compound; system; theory; remark; result
amorphous SiO₂ with 4.1 Si-CH₃ groups/nm²; "C atom (in a molecule with no bond to the surface; bonded to 3 H and N; one of 4 alike) of intact adsorbed Hf(NEtMe)4, adsorbed at a surface density of 0.69 × 10¹⁴ per cm²"; r2SCAN ΔSCF on r2SCAN+rVV10 geometries; "not checked against measurements; one small patch, and a learned potential made the glass"; "C 1s binding energy shift vs. C bound to 3 H and N in gaseous TEMAH -0.67 eV; ΔBE_initial-state(C 1s) vs. C bonded to 3 H and N in Hf(NEtMe)4(g) -0.24 eV; final-state component of ΔBE(C 1s) vs. C bound to 3 H and N in Hf(NEtMe)4(g) -0.43 eV"
hydroxylated monoclinic HfO₂ (-111) facet with 2.3 terminal OH and 2.3 μ-OH groups per nm²; "C atom (bonded to H, 2 C and Hf; one of 8 alike) of intact adsorbed Hf(MeCp)2Me(OMe), adsorbed at a surface density of 0.76 × 10¹⁴ per cm²"; PBEsol ΔSCF on r2SCAN+rVV10 geometries; not checked against measurements; core-level C 1s binding-energy shift (relative to C bonded to H, 2 C and Hf in gaseous Hf(MeCp)2Me(OMe), 1.41, 1.42 and 2.53 Å from its heavy neighbours) -0.28 eV
am-Al₂O₃ with a surface OH concentration of 7.2 per nm²; "C atom (bonded to 2 H, C and Ga; one of 3 alike) of intact adsorbed GaEt3, adsorbed at a surface density of 0.90 × 10¹⁴ per cm²"; HSE06 ΔSCF on r2SCAN+rVV10 geometries; "not checked against measurements; one small patch, and a learned potential made the glass; the surface is metastable, as it has a lower form"; core-level C 1s binding-energy shift (relative to C bonded to 2 H, C and Ga in gaseous GaEt3) -1.15 eV
SiO₂/4H-SiC (polar faces, model 3); "C atom (bonded to 3 Si at 1.78 to 1.79 Å; 3.1 Å from the defect's centre; 0.8 Å into the 4H-SiC from the interface at the C face (000-1) of 4H-SiC) at a C dangling bond (backed by three Si) with added F (charge -2; 0.1 Å into the 4H-SiC from the interface at the C face (000-1) of 4H-SiC) in a stack"; HSE06 ΔSCF; "atoms' shifts narrowly missed their lab check; one small model of the interface"; ΔBE (C 1s, same atom, with defect minus without) -4.26 eV